Simulation summary

When NaLi11CuAu5Sn6 in P3m1 is calculated with r²SCAN+rVV10, the formation energy per atom is -0.47 eV/atom. When ThNF in R-3m is calculated with r²SCAN+rVV10, the formation energy per atom is -3.18 eV/atom. When Li4Mn2TiSnO8 in P4122, tetragonal is calculated with r²SCAN+U, the formation energy per atom is -2.34 eV/atom. We ran r²SCAN+rVV10 on lanthanum carbide (LaC9) in P-62m, hexagonal and found that its formation energy per atom is -0.08 eV/atom. We ran r²SCAN+rVV10 on lutetium bismuth indium sulfide (Lu2BiInS6) in C2/m, monoclinic and found that its formation energy per atom is -1.40 eV/atom. When Cs4NaGeWO3F9 in R3m, rhombohedral is calculated with r²SCAN, the formation energy per atom is -2.86 eV/atom. When Ru3GaGeAs in Amm2, orthorhombic is calculated with r²SCAN, the formation energy per atom is -0.23 eV/atom. We ran r²SCAN+U on yttrium copper oxide (YCuO3) in Pbcm, orthorhombic and found that its formation energy per atom is -2.31 eV/atom. We ran r²SCAN+rVV10 on Ca2Y2HfSi3O13 in P-1 and found that its formation energy per atom is -3.54 eV/atom. When hafnium tantalum nitride (HfTaN) in P4/nmm, tetragonal is calculated with r²SCAN, the formation energy per atom is -1.23 eV/atom. When Cs2Ba4CuZn4Ge5Si24 in I-4, tetragonal is calculated with r²SCAN, the formation energy per atom is -0.20 eV/atom. We ran r²SCAN on Ac6AsS5 in P4/mmm, tetragonal and found that its formation energy per atom is -2.21 eV/atom. When Li2Mg22N7F25 in P4/mmm is calculated with r²SCAN+rVV10, the formation energy per atom is -2.90 eV/atom. We ran r²SCAN+rVV10 on Hf6Al3Ge4Si3Te2 in I-4m2, tetragonal and found that its formation energy per atom is -0.58 eV/atom. When ReSiB in I4mm is calculated with r²SCAN, the formation energy per atom is -0.12 eV/atom. We ran r²SCAN on Li2Y14IrO14I7Br12 in P-1, triclinic and found that its formation energy per atom is -2.77 eV/atom. When K2CdGeSe4 in I-42m, tetragonal is calculated with r²SCAN+rVV10, the formation energy per atom is -0.96 eV/atom. When Li2YSiN3 in P-1 is calculated with r²SCAN, the formation energy per atom is -1.21 eV/atom. We ran r²SCAN+rVV10 on NaSrCu2ScTiS6 in P21 and found that its formation energy per atom is -1.56 eV/atom. We ran r²SCAN on nickel copper zinc silicide (Ni2CuZn2Si) in P4/mmm, tetragonal and found that its formation energy per atom is -0.30 eV/atom. When Co2SiP in P21/m, monoclinic is calculated with r²SCAN, the formation energy per atom is -0.50 eV/atom. When CsLa5Ge2Te4 in P21/m is calculated with r²SCAN, the formation energy per atom is -1.57 eV/atom. We ran r²SCAN+rVV10 on Yb3SiO in Pnma and found that its formation energy per atom is -1.69 eV/atom. When Hf3GeSi2O12 in C2/c, monoclinic is calculated with r²SCAN, the formation energy per atom is -3.19 eV/atom. We ran r²SCAN+rVV10 on Sn3O4F4 in P-1, triclinic and found that its formation energy per atom is -2.25 eV/atom. When CsHf20HTe8 in Pm, monoclinic (without spin polarization) is calculated with r²SCAN+rVV10, the formation energy per atom is -0.50 eV/atom. When CaLaSc3RuSn2 in P4/mmm, tetragonal is calculated with r²SCAN, the formation energy per atom is -0.75 eV/atom. When Ti22N29 in C2/m is calculated with r²SCAN, the formation energy per atom is -1.65 eV/atom. When BeGa2SbAsTe in P3m1, trigonal is calculated with r²SCAN+rVV10, the formation energy per atom is -0.31 eV/atom. We ran LAK on Mg3Si6As8 in R-3m, rhombohedral and found that its formation energy per atom is -0.18 eV/atom. We ran r²SCAN on aluminum tantalum tungsten nitride (Al3TaW3N8) in Cmcm, orthorhombic and found that its formation energy per atom is -1.06 eV/atom. When VW4Bi in P4/nmm is calculated with r²SCAN, the formation energy per atom is 0.03 eV/atom.